Calculated properties

With r2SCAN meta-GGA, we obtain for a Sn(Al) center (next to 8 Al and 6 Cr) in Al2Cr [Cmcm] (substitution level 1/32) an a-axis length of 3.144 Å, a unit-cell parameter b of 13.10 Å, a lattice parameter c of 4.157 Å, an avg. dopant–NN distance (14 neighbors) of 2.875 Å and a relative change in mean atomic volume of 1.002 %. Calculations on a C(P) center in CuPS [Pnma] (substitution level 1/8) with r2SCAN meta-GGA yield an a-axis length of 10.95 Å, a unit-cell parameter b of 3.479 Å, a lattice parameter c of 5.218 Å, an avg. dopant–NN distance (4 neighbors) of 1.937 Å and a relative change in mean atomic volume of -4.244 %. Calculations on a Cd(In) center in InCu [P63/mmc] (substitution level 1/12) with HSE06 hybrid DFT (remark: doubtful) yield a ΔE_sub of -0.06 eV. Calculations on VTi2Si2Ge [Cmmm] with optB86b-vdW yield a density of states N(E) averaged over approximately EF ± 0.4 eV of 0.679 states/eV per atom. Calculations on SnPb3SSe3 [Amm2] with HISS+SOC yield a calculated HOMO-LUMO gap of 0.035 eV. Calculations on the (100) surface of Ag2GeO3 [Cmc21] (14.5 Å thick film) with MACE-MPA-0 (machine-learned potential) yield an E_surf of 0.19 J/m². With SevenNet-0 (machine-learned potential), we obtain for the (11-20) surface of In2CuNi2 [P3m1] (8.4 Å thick film) an E_surf of 0.89 J/m². Calculations on LaY2Cu [P4/mmm] with DFT (PBEsol) (remark: without LO-TO splitting) yield a highest Γ-point phonon frequency of 133 cm-1. With MS0, we obtain for the (100) surface of SrCrMn2F8 [Cmmm] (10.5 Å film) (remark: not the ground state) a calculated electronic band gap of 0.69 eV. Calculations on the (001) surface of Ru12W [Im-3] (10.7 Å thick film) with r2SCAN+SOC yield a vacuum work function of 4.82 eV. With PET-OMAD-S (machine-learned potential), we obtain for WTi2ZrN2 [Amm2] a G_Hill of 124.8 GPa, an E_Hill of 315.4 GPa, a Voigt-Reuss-Hill Poisson ratio ν_VRH of 0.263, a vL (polycrystal) of 6.720 km s⁻¹, a polycrystalline shear wave velocity of 3.809 km s⁻¹ and a Debye temperature from elastic constants of 538.7 K. Calculations on an Os(Fe) center in Fe4MnSc [F-43m] (substitution level 1/16) with r2SCAN+rVV10 yield a density of states N(E) averaged over approximately EF ± 0.4 eV of 0.970 states/eV per atom, a spin polarization ratio near the Fermi energy of -35.35 %, a total magnetic moment per cell of 45.91 μ_B and a largest single-site spin moment (m_max) of 3.748 μ_B.